First-principles data

| Compound | Symmetry | System | Functional | ΔH_f [eV atom⁻¹] | measured |
|---|---|---|---|---|---|
| Nb12GaGe3 | Fm-3, No. 202 | - | r2SCAN meta-GGA | -0.31 | - |
| Th2Si | I4/m, No. 87 | - | r2SCAN meta-GGA | -0.56 | - |
| BaSO3 | R3m | - | r2SCAN meta-GGA | -2.27 | BaSO3 (P21/m): formation enthalpy = -282.5 kcal/mol (298 K) |
| ZnGa3 | Pm-3m | - | r2SCAN meta-GGA | 0.13 | - |
| Sm2Hg2W3O12(SO4) | P1, No. 1 | - | r2SCAN+rVV10 | -2.32 | - |
| AgCuF4 | P-1, No. 2 | - | r2SCAN+U | -1.59 | - |
| Li2FeInO4 | I-4m2, No. 119 | - | r2SCAN+U | -1.96 | - |
| GaCr5Se8 | C2/m, No. 12 | - | r2SCAN meta-GGA | -0.74 | - |
| Be2SiS4 | P21, No. 4 | - | r2SCAN+rVV10 | -1.00 | - |
| Y2W3O12 | I41/a, No. 88 | - | r2SCAN meta-GGA | -2.83 | Y2W3O12 (Pbcn): formation enthalpy = -4740 kJ/mol |
| half-Heusler MgCuSn | - | - | r2SCAN meta-GGA | -0.19 | - |
| Y3InN4 | Pm-3m, No. 221 | - | r2SCAN meta-GGA | -1.42 | - |
| CrSi12As6 | R-3, No. 148 | no spin | r2SCAN meta-GGA | 0.27 | - |
| CsBi(CO3)2 | C2/c, No. 15 | - | rev-vdW-DF2 | -1.59 | - |
| CaGeAs2 | I-42d, No. 122 | - | r2SCAN meta-GGA | -0.60 | - |
| LiLuMg18Se16S4 | P3m1 | - | r2SCAN+rVV10 | -1.54 | - |
| CaCrP2O7 | P21/c, No. 14 | - | r2SCAN+U | -2.69 | - |
| La2PdPtO5 | P2/m | - | r2SCAN meta-GGA | -2.41 | - |
| ScMnCo2Si2 | P21/m, No. 11 | - | r2SCAN meta-GGA | -0.60 | - |
| ordered SnTe0.8Se0.2 | I4/m, No. 87 | - | r2SCAN+rVV10 | -0.30 | - |
| MgNiO2 | R-3m | - | r2SCAN+U | -2.14 | - |
| ZnGeP2 | Pna21 | - | HSE06 hybrid DFT | -0.27 | ZnGeP2 (I-42d): formation enthalpy = -96.7 kJ/mol, or -0.251 eV/atom |
| AlBO3 | Cc, No. 9 | - | r2SCAN meta-GGA | -2.83 | - |
| CuTa3O8 | P-62m, No. 189 | - | r2SCAN meta-GGA | -2.68 | - |